Calculated properties

## Pd-Au-Cu compound Pd3Au4Cu (C2/m), (010) face, 10.0-Å-thick slab
HISS results
calculated band gap Eg: 0.00 eV

## Ca-Rh-Ag compound Ca8RhAg2 (C2/m)
HSE06 results
calculated band gap Eg: 0.00 eV

## AgBiSF2 (Cmcm)
r2SCAN+D3(BJ) results
calculated band gap Eg: 2.47 eV

## Ti-V-Sn compound Ti2VSn (P4/mmm), (110) face, 4.7-Å-thick slab
LDA results
calculated band gap Eg: 0.00 eV